Simulation summary

Task: estimate the SCAN result for rock-salt NbC (space group Fm-3m) (+1.6% biaxial strain in the (110) plane).
Answer: N(E) within ~0.2 eV of EF 0.362 states/eV per atom and mean Fermi velocity ⟨vF⟩ 8.155 10⁵ m/s